DFT results

At the PBEsol level, the D023 zirconium trialuminide (100) surface (6.0 Å slab) shows an average nearest-neighbour interatomic distance of 2.818 Å, a film thickness measured between the outermost atomic centers of 4.172 Å and a closest atom–atom distance of 2.786 Å.
At the PBEsol level, the (110) surface of Zn2SiO4 [I-42d] (7.5 Å film) shows an average nearest-neighbour interatomic distance of 1.700 Å, a film thickness measured between the outermost atomic centers of 7.058 Å and a closest atom–atom distance of 1.595 Å.
According to PBEsol, a (0001)-oriented film of trisilicon tetranitride (t ≈ 7 Å, outermost N atoms replaced with P) has an average nearest-neighbour interatomic distance of 1.714 Å, a thickness d from the bottommost to the topmost atom of 8.090 Å and a distance from a substituted site to the nearest host atom in the film of 2.253 Å.
According to PBEsol, the (110) surface of NiFe [P4/mmm] (3.4 Å film) has an average nearest-neighbour interatomic distance of 2.363 Å, a film thickness measured between the outermost atomic centers of 1.688 Å and a closest atom–atom distance of 2.315 Å.
According to PBE, the NiAs-type lanthanum monoiodide (11-20) surface (6.0 Å slab) has an average nearest-neighbour interatomic distance of 3.284 Å, a film thickness measured between the outermost atomic centers of 4.442 Å and a closest atom–atom distance of 3.212 Å.
At the PBE level, the (100) surface of PtNiSi2 [Pmn21] (5.3 Å film) shows an average nearest-neighbour interatomic distance of 2.307 Å, a film thickness measured between the outermost atomic centers of 3.391 Å and a closest atom–atom distance of 2.250 Å.
At the PBEsol level, a (11-20)-oriented film of CdZnO2 (≈8-Å-thick layer with the outermost Cd substituted by Hg, indices in the ordered crystal's lattice basis) shows an average nearest-neighbour interatomic distance of 1.973 Å, a thickness d from the bottommost to the topmost atom of 7.136 Å and a distance from a substituted site to the nearest host atom in the film of 2.031 Å.
According to PBEsol, a (110) film of W (about 13 Å thick, with Co for the outermost W) has an average nearest-neighbour interatomic distance of 2.520 Å, a thickness d from the bottommost to the topmost atom of 10.36 Å and a distance from a substituted site to the nearest host atom in the film of 2.417 Å.